Simulation summary

At the ωB97X-D3(BJ) level, the saddle point for the gas-phase SiH2I2 + Si2Cl6 → SiH2ISiCl3 + SiCl3I silylation reaction (singlet path) shows a breaking Si–I bond length of 2.55 Å, a Si–I Mayer BO (bond being broken) of 0.79, a silicon–silicon separation in the breaking bond of 3.26 Å, a Mayer BO (Si-Si, breaking) of 0.24, a length of the forming Si–Si bond of 3.12 Å and a Mayer bond-order index for the developing Si-Si bond of 0.28.
At the ωB97X-D3(BJ) level, the abstraction reaction CuI(g) + SiCl3(g) → Cu(g) + SiCl3I(g) shows a r(Si–I) for the bond formed in the second product of 2.39 Å, a BO_Mayer(Si–I) of the new bond in product 2 of 1.24 and a Hirshfeld charge of the silicon atom in the second product of 0.29 e.